Computed values

r²SCAN gives Ca2MnN2 in C2/m an electron m* (∥ b) of 0.29 m_0, an effective mass of electrons at an angle of 2° to the crystallographic a axis of 1.6 m_0 and an effective mass of electrons at an angle of 2° to the normal of the ab plane of 7.8 m_0.
r²SCAN predicts that CaInNbO5 in C2/c has an electron m* (∥ b) of 0.51 m_0, an electron effective mass perpendicular to the bc plane of 0.53 m_0 and an electron effective mass along the c axis of 1.1 m_0.
r²SCAN+rVV10 gives C32H22Cl2N2O4Pd in P-1 an electron effective mass along a direction 7° from [011] of 1.6 m_0, an electron effective mass along a direction 12° from [01−1] of 7.5 m_0 and an electron mass in a direction 3° away from the perpendicular to the b–c plane of 29 m_0.
r²SCAN+rVV10 predicts that RbKNaAs in P-3m1 has an in-plane (ab) electron effective mass of 0.15 m_0 and an electron effective mass along the c axis of 0.18 m_0.